Calculated properties

Compound & Space group & Case & Method & Remark & Result \\
\hline
gallium(II) sulfide & R-3m & Te-for-S substitution, 1 in 26 & r²SCAN+D3(BJ)-ATM & - & energy of substitution 1.12 eV \\
AlB$_{2}$PAs$_{2}$ & Imm2 & - & r2SCAN & - & length of lattice vector a 3.519 Å; lattice parameter b 10.56 Å; lattice parameter c 5.098 Å \\
NaSrRhF6 & P312 & - & PBEsol & - & computed widest DOS gap near the Fermi level E$_{F}$ 2.084 eV; computed energy separation between the highest filled and lowest empty states 2.084 eV \\
Co$_{2}$Pt$_{2}$Ni$_{3}$ & R3m & Ag-for-Ni substitution (site 2 of 3), 16.7% Ag & r2SCAN & - & length of lattice vector a 2.639 Å; lattice parameter c 44.43 Å; average bond length at the dopant site (12 nearest neighbors) 2.748 Å; change in cell volume per atom 3.698 % \\
stannite CZTSe & - & Ge-for-Se substitution, 6.25% Ge & r2SCAN & - & length of lattice vector a 5.673 Å; lattice parameter c 11.48 Å; average bond length at the dopant site (4 nearest neighbors) 2.457 Å; change in cell volume per atom -0.056 % \\
Ba6Pt2PdAu & R3 & - & mBEEF & - & DOS near E$_{F}$ (about ±0.4 eV) 0.616 states/eV per atom \\
Pt$_{5}$Cu$_{4}$ & I4/mmm & (100) facet, 16.1 Å film & r²SCAN+SOC & doubtful: it includes the strain energy of another functional's geometry & specific surface energy 1.81 J/m^2 \\
FeTeO$_{3}$F & P2$_{1}$/c & - & PBEsol+DMFT & not the ground state & maximum long-time d-shell magnetic moment in the paramagnetic phase 4.743 μ_B; largest unscreened (instantaneous) d-shell local moment 4.767 μ_B \\